According to r2SCAN+SOC, the tantalum niobium nitride Ta3Nb4N7 (No. 156) has a calculated gap between filled and empty levels of 0.000 eV.
At the HSE06 level, Ba6TiO8 (Fm-3m) (remark: doubtful: two programs disagree under PBEsol) shows a mean electron mass of 0.65 electron masses.
According to r2SCAN, KVCl6 (F-43m) (remark: doubtful) has a mean electron mass of 1.93 electron masses.
At the CAM-B3LYP level, As_{Bi} in hexagonal potassium bismuthide (No. 194) (1/6 substitution) shows a calculated widest gap near the Fermi level of 2.650 eV and a calculated gap between filled and empty levels of 2.650 eV.
According to PET-MAD-S 1.6 (machine-learned potential), the (010) facet of Sr-La-Au compound SrLaAu3 (No. 63) (14.3 Å slab) has a surface energy of 0.76 J/m².
At the r2SCAN level, the Ta-Nb-Pd compound Ta2Nb5Pd (No. 139) shows a density of states within about 0.4 eV of the Fermi level of 0.965 states/eV per atom.
In experiments on Na2ZnGe2Se6 (tetragonal), the band gap is 2.36 eV. According to HSE06, Na2ZnGe2Se6 (Fmmm) has a calculated widest gap near the Fermi level of 2.429 eV and a calculated gap between filled and empty levels of 2.429 eV.
At the HSE06 level, the (11-20) facet of Ni-Ag-Al compound NiAg2Al5 (No. 160) (5.7 Å slab) (remark: doubtful: the cells may differ in a second way, such as a distortion that only some of them made, so their differences needn't come from the stated change) shows a work function of 4.36 eV.
Experiment gives undoped Zn2TiO4 (cubic inverse spinel, Fd-3m) an optical gap of 3.56 eV (direct Tauc plot, phase assigned within multiphase powder, diffuse reflectance Tauc plot). According to PBEsol+U, Pt substituting for Zn (6-fold site) in Zn2TiO4 (P4322) (1 in 8) has a calculated widest gap near the Fermi level of 0.894 eV and a calculated gap between filled and empty levels of 0.894 eV.
According to HSE06, the barium strontium oxide BaSr5O6 (No. 12) has a shortest distance between two atoms of 2.532 Å.
According to PBEsol, the Zr-Nb-Co compound ZrNbCo4 (No. 216) has a density of states within about 0.4 eV of the Fermi level of 1.366 states/eV per atom and a spin polarisation near the Fermi level of -3.08 %.
According to PBEsol, Y_{Ba} in barium magnesium silicide BaMg2Si2 (No. 139) (1/5 substitution) has a density of states within about 0.4 eV of the Fermi level of 0.398 states/eV per atom.
According to r2SCAN+D3(BJ)-ATM+SOC, the (100) facet of yttrium bismuth selenide Y5Bi4Se (No. 87) (4.8 Å slab) has a work function of 3.59 eV.
According to r2SCAN, Ti3MoC4 (I4/mmm) has a volume of 10.1 Å³ per atom.
At the OFR2 level, the (100) facet of La-Au-Zn-Ga compound LaAu2ZnGa (No. 119) (8.6 Å slab) shows a density of states within about 0.2 eV of the Fermi level of 0.696 states/eV per atom.
According to WC, ordered BaTa0.5Nb0.5O3 (No. 225) has a density of states within about 0.4 eV of the Fermi level of 0.265 states/eV per atom.
According to BEEF-vdW, the (100) surface of CaAlSi (I41md) (4.2 Å film) (remark: doubtful: it includes the strain energy of another functional's geometry) has a surface energy of 0.92 J/m².
According to r2SCAN, Ni_{Pt} in Sc-Hf-Pt compound ScHfPt (No. 62) (1/8 substitution) has a lattice constant a of 6.621 Å, a lattice constant b of 4.591 Å, a lattice constant c of 7.982 Å, a mean distance from the doped site to its 9 nearest neighbours of 2.872 Å and a change in volume per atom of -1.169 %.
According to PET-OMat-S (machine-learned potential), Bi substituting for S (site 3 of 4) in RbNbS3 (Cm) (1 in 18) has a substitution energy of 1.82 eV.
According to PBEsol, the (100) facet of Sr-Mg-Au compound SrMgAu5 (No. 119) (7.1 Å slab) has a surface energy of 1.04 J/m².
At the MS-B86bl level, the (110) facet of Cr-Pd compound Cr3Pd2 (No. 139) (7.8 Å slab) (remark: doubtful: it includes the strain energy of another functional's geometry) shows a surface energy of 2.15 J/m².
According to r2SCAN+SOC, neutral V_{Si} in lutetium palladium silicide LuPd2Si2 (No. 139) (25-atom host supercell, chemical potentials taken from the elemental phases) has a defect formation energy of 2.10 eV.
At the HSEsol level, Pt_{Ta} (site 3 of 3) in 4Ha-tantalum diselenide (doped with 6.25% platinum) (remark: doubtful: the cells may differ in a second way, such as a distortion that only some of them made, so their differences needn't come from the stated change) shows a density of states within about 0.4 eV of the Fermi level of 0.391 states/eV per atom.
At the MS-PBEl level, the (101) surface of Ca4InSb (P4/mmm) (12.9 Å film) shows an ionization potential of 2.28 eV.